First-principles data

According to optB88-vdW//r2SCAN+rVV10, the reaction O-H* + Hf(MeCp)2Me(OMe) → O-Hf(MeCp)2Me* + MeOH (Hf(MeCp)2Me(OMe) = methoxo(methyl)bis(methylcyclopentadienyl)hafnium) on hydroxylated m-ZrO2(-111) with 4.5 bridging OH/nm² (1.33 nm² cell) (remark: not checked against measurements) has a reaction energy from the separated reactants to the adsorbed products of -1.79 eV, an energy of the separated products relative to the separated reactants of -0.98 eV and a desorption energy of the gaseous by-product of 0.81 eV.
At the r2SCAN+rVV10 level, the reaction SiH2* → SiH* + H* (decomposition of an adsorbed fragment; the group's H moves to a surface Si atom that is two bonds from its site) bridging the two atoms of one dimer (Si and Si) on otherwise clean Si(001)-2×1 with one C atom substituted at the nearest equivalent top-layer site that is not bonded to the site (2.36 nm² cell) (remark: not checked against measurements; the path was followed in a higher electronic state) shows a ΔE_rxn of 0.05 eV.
At the optB88-vdW//rev-vdW-DF2 level, CH2N* dissociation to HCN* + H* on the CoAl(110) surface exposing both Al and Co (remark: not checked against measurements) shows a reaction energy with each species adsorbed separately of -0.25 eV.
At the RPBE//rev-vdW-DF2 level, dissociation of adsorbed SiBrCl2 into SiCl2* and Br* on Si-terminated NbSi2(10-12) (remark: not checked against measurements) shows a reaction energy with each species adsorbed separately of -0.46 eV.
According to optB88-vdW//rev-vdW-DF2, MoOF* dissociation to MoF* + O* on N/Mo(110) with 7.1 N atoms/nm² (1.12 nm² cell) (remark: this method puts whole depositions too far uphill; the layer rearranges into a higher form than its reference, and a lower one may exist) has a reaction energy with each species adsorbed separately of -0.63 eV.
According to RPBE//rev-vdW-DF2, *CH2CCH2 → *CH2CCH + *H over Ru(10-11) (remark: not checked against measurements) has a reaction energy with each species adsorbed separately of -0.48 eV.
According to r2SCAN+rVV10//rev-vdW-DF2, the reaction MoF* + H* → Mo* + HF* on Mo/Si-terminated tetragonal MoSi2(110) (remark: this method puts whole depositions too far uphill) has a reaction energy with each species adsorbed separately of 1.77 eV.
At the RPBE//rev-vdW-DF2 level, the reaction TiCp(NH)Cl3* → TiCp(NH)Cl2* + Cl* on N/Ti-terminated TiN(100) (remark: this method puts whole depositions too far uphill) shows a reaction energy with each species adsorbed separately of -0.27 eV.
At the RPBE//rev-vdW-DF2 level, the formation of Si* and Me-amd* from SiN(C(CH3)(NCH3))(CH3)* on the (111) facet of Ni (Me-amd: N,N'-dimethylacetamidinate) (remark: not checked against measurements) shows a reaction energy with each species adsorbed separately of 0.61 eV.
According to rev-vdW-DF2//r2SCAN+rVV10, the etch step (*N)2SiF2 + HF(g) + MeOH(g) → (*N)SiF3 + *NH + CH3OH(g) (HF breaking the Si-N back bond, with MeOH as the proton's relay; once the site has reacted with 1 HF; the site also has a dative bond to *NH2) on β-Si3N4(0001) with 6.0 × 10¹⁴ NH2/cm² and 6.0 × 10¹⁴ NH/cm² (1.50 nm² cell) (remark: not checked against measurements; other bonds change too) has a rxn energy (sep. reactants → sep. products, best site found) of -1.27 eV.
At the rev-vdW-DF2 level, Ir(cyclo[C(CHCH3)CHCHCHCH])(chd)* → Ir(chd)* + cyclo[C(CHCH3)CHCHCHCH]* on Ir(211) (chd: 1,3-cyclohexadiene) (remark: this method puts whole depositions too far uphill) shows a reaction energy with each species adsorbed separately of -0.75 eV.
At the optB88-vdW//rev-vdW-DF2 level, the reaction Ru(acac)2* + H* → Ru(acac)* + Hacac* on Al-terminated RuAl(100) (Hacac: acetylacetone (enol), acac: acetylacetonate) (remark: this method puts whole depositions too far uphill) shows a reaction energy with each species adsorbed separately of 0.59 eV.
At the r2SCAN+rVV10//rev-vdW-DF2 level, the reaction Hf(N(CH3)2)2(NH3)* → Hf(N(CH3)2)2(NH2)* + H* on Hf/N-terminated HfN(100) (remark: this method puts whole depositions too far uphill; the program warned about an electronic state) shows a reaction energy with each species adsorbed separately of -1.08 eV.
At the optB88-vdW//rev-vdW-DF2 level, CHCHCHC* dissociation to CCHCHC* + H* on the NiAl(110) surface exposing both Al and Ni (remark: not checked against measurements) shows a reaction energy with each species adsorbed separately of 0.40 eV.
According to r2SCAN+rVV10//rev-vdW-DF2, Mo(NH2)Cl3* → Mo(NH2)Cl2* + Cl* on the Mo/N-terminated β-Mo2N(001) surface (remark: this method puts whole depositions too far uphill; may include the slab's own magnetism) has a reaction energy with each species adsorbed separately of 0.38 eV.
At the r2SCAN+rVV10//rev-vdW-DF2 level, the Ti(CH2)* → Ti* + CH2* step on aluminum-terminated Al3Ti(110) (remark: this method puts whole depositions too far uphill; the program warned about an electronic state) shows a reaction energy with each species adsorbed separately of 0.57 eV.
At the rev-vdW-DF2//r2SCAN+rVV10 level, the reaction MoCl5 → MoCl4* + Cl* at a full inhibitor layer of acetic acid (bound by AcOH → C2H3O2* + ½ H2; 6.7 per nm²), less one molecule per cell, on Cu(111) (clean surface) (1.48 nm² cell) (remark: not checked against measurements; the inhibitors move aside, over an unknown barrier) shows a reaction energy from the separated reactants to the adsorbed products of -1.71 eV.
At the HSE06-D3(BJ)//r2SCAN+rVV10 with a CCSD(T) cluster correction level, the reaction H* + H* → H2(g) (recombinative desorption) at two bonded surface atoms (Si-H and Ge-H) on Si(110) surface with H termination (1.25 nm² cell) (remark: not checked against measurements; other bonds change too; the surface rearranged as it relaxed) shows an energy of reaction to the separated products of 1.88 eV, a reaction energy to the adsorbed products, before desorption of 1.82 eV and a desorption energy of the gaseous product of 0.07 eV.
According to RPBE//rev-vdW-DF2, the reaction NH* + O* → OH* + N* on Si-terminated ZrSi2(021) (axes c < a < b) (remark: not checked against measurements) has a reaction energy with each species adsorbed separately of 0.60 eV.
According to r2SCAN+rVV10, the reaction Hf-O + HF → Hf-F + H-O of one molecule with one Hf-O bond in glassy HfAl2O5 (mean over 3 typical bonds) (remark: this method missed its lab check on reaction energies; a learned potential made the glass; the search is unsure in glasses with a metal; many such bonds gave no path) has a ΔrE relative to the infinitely separated molecule and glass, negative if exoergic of -0.38 eV.
At the r2SCAN on r2SCAN+rVV10 geometries level, the reaction Si-O + NH3 → Si-NH2 + H-O of one molecule with one Si-O bond in Si27C18O45H54 model of porous organosilicate glass (SiCOH) with two methyls for every three silicon atoms (at one 1.64 Å bond picked for a low transition state, with the attacked Si bonded to 3 O and 1 C, and the leaving O to 2 Si at an angle of 131° to the bond) (remark: the same calculation in r2SCAN+rVV10 missed its lab check on reaction energies; the glass is a bond-switching model) shows a ΔrE relative to the infinitely separated molecule and glass, negative if exoergic of 0.48 eV.
According to optB88-vdW//r2SCAN+rVV10, the reaction Hf(MeCp)2Me(OMe) → Hf(MeCp)2(OMe)* + Me* (Hf(MeCp)2Me(OMe) = methoxo(methyl)bis(methylcyclopentadienyl)hafnium) at a full inhibitor layer of (dimethylamino)trimethylsilane (bound by SiMe3(NMe2) → SiC5H14N* + ½ H2; 2.0 per nm²) on W(110) (clean surface) (1.48 nm² cell) (remark: not checked against measurements; a product has no bond to the surface, and might desorb; the inhibitors move aside, over an unknown barrier) has a reaction energy from the separated reactants to the adsorbed products of -0.18 eV.
According to optB88-vdW//rev-vdW-DF2, cyclo[C(CHCH)CCHCHCH]_ads → cyclo[C(CHC)CCHCHCH]_ads + H_ads at the rhodium (211) surface (remark: not checked against measurements) has a reaction energy with each species adsorbed separately of -0.02 eV.
According to r2SCAN+rVV10//rev-vdW-DF2, the elementary step CHCHCCHCH* → CHCHCCH* + CH* on CoSi2(110) with mixed Co/Si termination (remark: not checked against measurements) has a reaction energy with each species adsorbed separately of 0.77 eV.
According to r2SCAN+rVV10, the reaction AsH2* → AsH* + H* (decomposition of an adsorbed fragment; the group's H moves to a surface Si atom that is bonded to its site, and its As atom bonds to a surface Si atom that is bonded to its site) at neighbouring atoms of two dimers in one row (Si-AsH2 and Si-H) on otherwise clean Si(001)-2×1 (2.36 nm² cell) (remark: not checked against measurements; a state with two lone dangling bonds may have a lower, spin-polarized form; the reference surface isn't in its lowest form) has a ΔE_rxn of -0.44 eV.
At the optB88-vdW//rev-vdW-DF2 level, the formation of CHC* and adsorbed atomic carbon from CHCC* on silicon-terminated PtSi(011) in the b < a < c cell setting (remark: not checked against measurements) shows a reaction energy with each species adsorbed separately of 1.39 eV.
At the RPBE//rev-vdW-DF2 level, CHOH* dissociation to COH* + H* on the RhAl(110) surface exposing both Al and Rh (remark: not checked against measurements) shows a reaction energy with each species adsorbed separately of -0.14 eV.
At the HSE06-D3(BJ)//r2SCAN+rVV10 level, the reaction CH3* + H* → CH4(g) (recombinative desorption) at two neighbouring top atoms (N-CH3 and N-H) on otherwise hydrogen-covered GaN(000-1) surface (H on three top atoms in four, 1.05 nm² cell) (remark: not checked against measurements) shows an energy of reaction to the separated products of 4.06 eV.
According to r2SCAN+rVV10, the reaction Si-H* + SiMe3(NMe2) → Si-SiMe3* + HNMe2 (SiMe3(NMe2) = (dimethylamino)trimethylsilane) on (101)-oriented α-cristobalite SiO2 with surface Si–H species at an areal density of 4.9 nm⁻² (1.63 nm² cell) (remark: not checked against measurements) has a reaction energy from the separated reactants to the adsorbed products of 0.34 eV, an energy of the separated products relative to the separated reactants of 0.52 eV and a desorption energy of the gaseous by-product of 0.18 eV.
According to rev-vdW-DF2, SiClF2* dissociation to SiF2* + Cl* on the CoSi(100) surface exposing both Co and Si (remark: not checked against measurements) has a reaction energy with each species adsorbed separately of 0.19 eV.
According to optB88-vdW//rev-vdW-DF2, the reaction CH2NH* → CH2* + NH* on Ru/Si-terminated CsCl-type RuSi(110) (remark: not checked against measurements) has a reaction energy with each species adsorbed separately of 0.03 eV.
According to optB88-vdW//rev-vdW-DF2, the reaction TiCl2* + H* → TiCl* + HCl* on Al-terminated γ-TiAl(110) (remark: this method puts whole depositions too far uphill) has a reaction energy with each species adsorbed separately of 2.47 eV.